DFT results

AlInSTe (#6) by DFT (PBEsol) -> static dielectric constant 21.4
ZnO (#186) by r2SCAN meta-GGA (remark: doubtful) -> mean electronic relative permittivity 4.466, long-wavelength refractive index (mean over directions) 2.113; vs expt.: ZnO (hexagonal): refractive index = 2.01 (powder, pigment); ZnO (wurtzite, P63mc): electronic permittivity = 4